| Compound | System | Functional | Remark | Energy of the initial configuration referenced to the lone neutral dangling bond, a free H2 molecule and a hole at the Al0.25Ga0.75N VBM [eV] |
|---|---|---|---|---|
| 2Si+1Ga-backed N dangling-bond trap near Si3N4 on polar-face Al0.25Ga0.75N | 1.1 Å into the amorphous Si3N4 from interface 1, the metal face, (0001), of Al0.25Ga0.75N against Si3N4, total charge +1, reaction: N-H + H on an anion → bare N + H2 | DFT-r2SCAN | one path at one site in one model; the H2 is bound to the site; not checked against measurements | -2.81 |